Computed values

According to DFT (PBE), hexagonal ZnMg (No. 187) ((0001) plane strained biaxially by +1.5%) has an electronic DOS in a window of about ±0.2 eV centered on the Fermi energy of 0.301 states/eV per atom and an average band velocity magnitude at EF of 11.19 10⁵ m/s. According to DFT (PBEsol), rhombohedral AlGaNAs (No. 160) has an electronic DOS in a window of about ±0.2 eV centered on the Fermi energy of 0.337 states/eV per atom. At the r2SCAN meta-GGA level, cubic molybdenum monocarbide (No. 225) (fixed VC cell) shows an electronic DOS in a window of about ±0.2 eV centered on the Fermi energy of 0.506 states/eV per atom. At the r²SCAN+D3(BJ) level, TaZrSe4 (P2/m) shows an electronic DOS in a window of about ±0.2 eV centered on the Fermi energy of 0.367 states/eV per atom.